Simulation summary

tetragonal intermetallic HfPtPdCu [I4̄m2, No. 119], (001) in-plane biaxial strain of +1.6% by DFT-r2SCAN → cell length a 4.050 angstrom, cell length c 7.597 angstrom, density 14.49 g/cm3, average nearest-neighbor distance 2.776 angstrom, shortest Pt nearest-neighbour distance 2.776 angstrom, longest Pt–X distance (X = first-shell neighbor) 2.864 angstrom
trigonal Sn₂WMoSe₈ (tin tungsten molybdenum selenide) [P3m1, No. 156], cell parameters taken from Sn₂WMoS₈ by r²SCAN+rVV10 → electronic density of states near the Fermi level (within about 0.4 eV) 0.238 states/eV per atom